Calculated properties

[BLYP] PdSrAs(11-20) slab (#194), 8.5 Å film: density of electronic states g(E) within roughly 0.2 eV on either side of the Fermi level = 0.857 states/eV per atom
[mBEEF] Ti2FePt (P4/mmm): density of electronic states g(E) within roughly 0.2 eV on either side of the Fermi level = 0.830 states/eV per atom, mean Fermi velocity ⟨v_F⟩ = 2.593 10⁵ m/s
[DFT-LDA] AuNi2Hf2 (#127): density of electronic states g(E) within roughly 0.2 eV on either side of the Fermi level = 0.569 states/eV per atom
[SG4] AlGaTi(001) slab (#141), 12.0 Å film: density of electronic states g(E) within roughly 0.2 eV on either side of the Fermi level = 0.480 states/eV per atom
[r2SCAN+SOC] Sn2Ga3RhY3(10-10) slab (#189), 12.4 Å film: density of electronic states g(E) within roughly 0.2 eV on either side of the Fermi level = 0.439 states/eV per atom
[DFT-LDA] Zn6NiIrBa2 (#166): density of electronic states g(E) within roughly 0.2 eV on either side of the Fermi level = 0.373 states/eV per atom
[HISS] Zr3CAs(110) slab (#63), 10.0 Å film: density of electronic states g(E) within roughly 0.2 eV on either side of the Fermi level = 0.472 states/eV per atom
[DFT (PBEsol)] LaCaS2, (110) film, about 12 Å thick ({100} on the underlying cubic axes), with Sr for the outermost Ca: density of electronic states g(E) within roughly 0.2 eV on either side of the Fermi level = 0.348 states/eV per atom